First-principles data

With DFT-r2SCAN, we obtain for intermetallic Ta₄CoNi (P4/mcc, tetragonal) a unscreened plasma energy of free electrons of 3.44 eV, a least unscreened plasma energy over polarisations of 3.34 eV, a lowest plasmon of 20.52 eV, a plasmonic quality −ε1/ε2 at 633 nm of 0.07, a sunlight absorbed by an opaque piece of 38 % and a daylight through a 10 nm film of 18 %.
Calculations on C₁₆H₂₀Mo₆N₆NiO₂₂ (P-1, triclinic) with r2SCAN+rVV10 yield a nearest neighbours (Ni–O) of 1.97 Å.